When cubic LiIrAl2 (#225) ((111)-oriented single crystal, current direction [10-1], completely diffuse boundary scattering at the surfaces) is calculated with r²SCAN + a Boltzmann size-effect model (remark: not checked against measurements; its bulk resistivity comes from a calculation that missed its lab check), the thin-film resistivity at 295 K (5 nm thick) is 17.6 μΩ cm, the thin-film resistivity at 295 K (10 nm thick) is 13.7 μΩ cm and the thin-film resistivity at 295 K (20 nm thick) is 11.7 μΩ cm.

We ran r²SCAN + a Boltzmann size-effect model on cubic Laves phase ZrMo2 ((110) surface orientation, in-plane transport direction orthogonal to [1-10], no grain boundaries, purely diffuse surface scattering) (remark: not checked against measurements; its bulk resistivity comes from a calculation that missed its lab check) and found that its thin-film resistivity at 295 K (5 nm thick) is 26.3 μΩ cm, its thin-film resistivity at 295 K (10 nm thick) is 19.6 μΩ cm and its thin-film resistivity at 295 K (20 nm thick) is 16.1 μΩ cm.

When orthorhombic ZrAu3 (#59) (averaged over crystallographic orientations, no grain boundaries, Fuchs-Sondheimer p = 0, b > a) is calculated with RPBE + a Boltzmann size-effect model (remark: not checked against measurements; its bulk resistivity comes from a calculation that missed its lab check), the thin-film resistivity at 295 K (5 nm thick) is 50.5 μΩ cm, the thin-film resistivity at 295 K (10 nm thick) is 42.2 μΩ cm, the thin-film resistivity at 295 K (20 nm thick) is 38.0 μΩ cm and the thin-film resistivity at 295 K (50 nm thick) is 35.8 μΩ cm.

When tetragonal YRh2Si2 (#139) ((100) surface orientation, in-plane transport direction orthogonal to [010], no grain boundaries, purely diffuse surface scattering) is calculated with r²SCAN + a Boltzmann size-effect model (remark: not checked against measurements; its bulk resistivity comes from a calculation that missed its lab check), the thin-film resistivity at 295 K (5 nm thick) is 21.1 μΩ cm, the thin-film resistivity at 295 K (10 nm thick) is 16.4 μΩ cm and the thin-film resistivity at 295 K (20 nm thick) is 14.1 μΩ cm.

When α-calcium (grain-boundary-free, perfectly rough surfaces (p = 0), orientationally averaged) is calculated with PBEsol + a Boltzmann size-effect model, the thin-film resistivity at 295 K (5 nm thick) is 21.8 μΩ cm, the thin-film resistivity at 295 K (10 nm thick) is 16.1 μΩ cm, the thin-film resistivity at 295 K (20 nm thick) is 13.0 μΩ cm and the thin-film resistivity at 295 K (50 nm thick) is 11.1 μΩ cm.

When hexagonal MgAu2Ga (#194) (grain-boundary-free, perfectly rough surfaces (p = 0), orientationally averaged) is calculated with RPBE + a Boltzmann size-effect model (remark: not checked against measurements; its bulk resistivity comes from a calculation that missed its lab check), the thin-film resistivity at 295 K (5 nm thick) is 33.9 μΩ cm, the thin-film resistivity at 295 K (10 nm thick) is 25.0 μΩ cm, the thin-film resistivity at 295 K (20 nm thick) is 20.2 μΩ cm and the thin-film resistivity at 295 K (50 nm thick) is 17.2 μΩ cm.

We ran r²SCAN + a Boltzmann size-effect model on CrB-type yttrium monosilicide (#63) ((001) surface orientation, in-plane transport direction orthogonal to [100], no grain boundaries, purely diffuse surface scattering) (remark: not checked against measurements; its bulk resistivity comes from a calculation that missed its lab check) and found that its thin-film resistivity at 295 K (5 nm thick) is 99.2 μΩ cm, its thin-film resistivity at 295 K (10 nm thick) is 68.2 μΩ cm and its thin-film resistivity at 295 K (20 nm thick) is 51.9 μΩ cm.

We ran r²SCAN + a Boltzmann size-effect model on cubic Li2AuIn (#216) ((111)-oriented single crystal, current direction [10-1], completely diffuse boundary scattering at the surfaces) (remark: not checked against measurements; its bulk resistivity comes from a calculation that missed its lab check) and found that its thin-film resistivity at 295 K (5 nm thick) is 18.5 μΩ cm, its thin-film resistivity at 295 K (10 nm thick) is 13.7 μΩ cm and its thin-film resistivity at 295 K (20 nm thick) is 11.2 μΩ cm.

When TiB (Pnma) ((100) top surface, current in that plane and perpendicular to [010], single crystal with fully diffuse surfaces) is calculated with r²SCAN + a Boltzmann size-effect model (remark: not checked against measurements; its bulk resistivity comes from a calculation that missed its lab check), the thin-film resistivity at 295 K (5 nm thick) is 34.9 μΩ cm, the thin-film resistivity at 295 K (10 nm thick) is 28.5 μΩ cm and the thin-film resistivity at 295 K (20 nm thick) is 25.1 μΩ cm.

We ran r²SCAN + a Boltzmann size-effect model on half-Heusler NiZnSb ((111) surface orientation, in-plane transport direction orthogonal to [10-1], no grain boundaries, purely diffuse surface scattering) (remark: not checked against measurements; its bulk resistivity comes from a calculation that missed its lab check) and found that its thin-film resistivity at 295 K (5 nm thick) is 19.3 μΩ cm, its thin-film resistivity at 295 K (10 nm thick) is 13.4 μΩ cm and its thin-film resistivity at 295 K (20 nm thick) is 10.3 μΩ cm.

When Ni5Ga3 (Cmmm) ((111) top surface, current in that plane and perpendicular to [1-10], single crystal with fully diffuse surfaces, with the a axis shorter than b) is calculated with r²SCAN + a Boltzmann size-effect model (remark: not checked against measurements; its bulk resistivity comes from a calculation that missed its lab check), the thin-film resistivity at 295 K (5 nm thick) is 27.0 μΩ cm, the thin-film resistivity at 295 K (10 nm thick) is 20.5 μΩ cm and the thin-film resistivity at 295 K (20 nm thick) is 16.9 μΩ cm.

We ran r²SCAN + a Boltzmann size-effect model on rhombohedral Al5Mo (#167) (grain-boundary-free, perfectly rough surfaces (p = 0), orientationally averaged) (remark: not checked against measurements; its bulk resistivity comes from a calculation that missed its lab check) and found that its thin-film resistivity at 295 K (5 nm thick) is 41.0 μΩ cm, its thin-film resistivity at 295 K (10 nm thick) is 30.9 μΩ cm, its thin-film resistivity at 295 K (20 nm thick) is 25.3 μΩ cm and its thin-film resistivity at 295 K (50 nm thick) is 22.0 μΩ cm.